DFT results

At the DD-PBE0 on HSE06 geometries level, Mn on Ga's site next to P on N's site in wurtzite GaN [P63mc] (charge +2, spin 1, about C3v symmetry, nucleus: Ga with 3 N at 1.92 Å and 1 P at 2.27 Å, 3.7 Å from the atom with the most spin, mean of 3 alike) shows a quadrupole coupling eQVzz/h of ⁶⁹Ga of 21.2 MHz and a net spin on the atom (in its Voronoi cell) of 0.008 electrons.

At the r2SCAN+rVV10 level, the reaction O-H* + SiH(NMe2)3 → O-SiH(NMe2)2* + HNMe2 (first ligand exchange) on amorphous SiO2 with 4.1 OH per nm² (1.45 nm² cell) (remark: this method missed its lab check on barriers; a higher saddle may lie on the way; a lower path may exist; one patch of a glass that a learned potential made; the saddle covers only a later part of the step; the saddle covers only part of the step) shows a reverse barrier (from the adsorbed products) of 0.58 eV.

According to LAK on r2SCAN geometries, an O atom (bonded to 2 Ga and 1 Zn; 2.90 Å from the defect) at an O vacancy holding one H (charge +1; as H on metal; the missing O was bonded to 2 Ga and 1 Zn; nearest metals Ga at 1.8 Å, Ga at 1.8 Å, Zn at 2.6 Å, Zn at 3.2 Å and Ga at 3.4 Å) in amorphous multicomponent oxide with In, Ga and Zn cations in a mole ratio of 1:3:6 (remark: such values missed their lab check; a learned potential made the glass) has a quadrupole coupling C_Q of ¹⁷O of 4.68 MHz.

According to r2SCAN + one-dimensional multiphonon theory with HSE06 coupling, the point defect Os_Sn in rutile tin(IV) oxide [P4_2/mnm] (total magnetic moment 2 μB for q = +2 and 3 μB for q = +1, metastable configuration at q = +2) (remark: a lower electronic state was found; other routes probably dominate; such values missed their lab check badly, and real capture can be far faster) has a direct multiphonon capture cross-section at 300 K (hole capture at charge +1) of 2.3e-21 cm².

At the HSE06 level, Cd on Ge's site in rutile GeO2 [P42/mnm] (in its lowest form at each charge) (remark: not checked against measurements) shows a transition level above valence band (-1/-2) of 1.46 eV, a pressure coefficient of the transition level's height above the valence band (-1/-2) of 16 meV/GPa and a pressure coefficient of the transition level's depth below the conduction band (-1/-2) of 37 meV/GPa.

At the r2SCAN+rVV10 level, pyridine adsorbed on Cu(100), with half a layer of Cl in fourfold hollows (c(2×2)) (coverage 0.99 per nm², intact) (remark: not checked against measurements) shows an adsorption energy (negative if bound) of -0.36 eV.

According to optB86b-vdW on r2SCAN geometries, the point defect In_i in tungsten hemicarbide [P-31m] (remark: not checked against measurements) has a solution energy (against bulk In) of 7.56 eV.

According to RPBE ΔSCF on r2SCAN+rVV10 geometries, a surface Ru atom (bonded to H and 12 Ru; 2.1 Å below the adsorbate-free surface's top heavy atom; one of 3 alike) beside intact adsorbed SiH2(NEt2)2 on (0001) surface of ruthenium with every fcc hollow occupied by one hydrogen atom (adsorption density 0.63 nm⁻²) (remark: its lab check passed, but had no case like this; at best metastable, as a reacted form is lower) has a core-level Ru 3d5/2 binding energy (from the Fermi level, calibrated to one measured line) of 280.04 eV and a core-level Ru 3d5/2 binding-energy shift (relative to the substrate's own line) of 0.04 eV.

According to HSE06, O_i near the a-HfO2/a-InGa3Zn2O8 interface (5.9 Å into the amorphous InGa3Zn2O8 from interface 1, bonded to 1 Ga + 1 O + 1 Zn at charge 0, bonded to 3 Ga at charge -2) (remark: one site in one model) has a net spin moment (charge state 0) of 0.00 μB, a length of the O atom's shortest bond, to O (charge state 0) of 1.444 Å and an intrinsic atomic orbital (IAO) charge of the O atom (charge state 0) of -0.53 e.

At the r2SCAN+rVV10 level, the etch step (*N)(*O)2SiF + HF(g) → (*N)(*O)SiF2 + *OH (HF breaking the Si-O back bond) on amorphous Si2N2O with 1.7 NH2, 3.4 OH and 3.4 NH per nm² (at the Si that starts bonded to F at 1.59, O at 1.62, O at 1.62 and N at 1.70 Å, whose 1.62 Å bond breaks, 1.18 nm² cell) (remark: its edge-sharing tetrahedra may be unusually reactive; one patch of a glass that a learned potential made; one site of one small amorphous model; the surface is metastable, as it has a lower form) shows a length of the new Si-F bond in the product of 1.59 Å and a length of the new O-H bond in the product of 0.97 Å.

At the r²SCAN level, an O atom (bonded to 2 Ga and 1 Zn; 3.79 Å from the defect) at an O vacancy (charge 0; the missing O was bonded to 3 Ga; nearest metals Ga at 1.2 Å, Ga at 1.7 Å, Ga at 3.0 Å, Zn at 3.1 Å and Ga at 3.5 Å) in amorphous multicomponent oxide with In, Ga and Zn cations in a mole ratio of 1:4:1 (remark: such values missed their lab check; a learned potential made the glass) shows a quadrupole coupling C_Q of ¹⁷O of 5.33 MHz and a field-gradient asymmetry η of 0.37.

According to r2SCAN molecular dynamics, the recoil ejection of HfBr2 from the surface of bromine-modified monoclinic HfO2(-111) (formerly bare, O substituted by 2 Br, 0.8 per nm²) (kick along the outward normal to the entire HfBr2 group with the ligands it shares with neighbours, 5 Hf–O and 3 Br–Hf surface bonds, Hf 1.98 Å beneath the top atom, cell area 1.31 nm², 0 K) (remark: not checked against measurements; may be off, as the trajectory didn't conserve energy well; a weaker kick sends it skimming sideways, and might free it in the end; the threshold for a recoil of one of its atoms alone could be quite different) has a threshold recoil energy (at which the Hf leaves as HfBr2O) of 17.4 eV.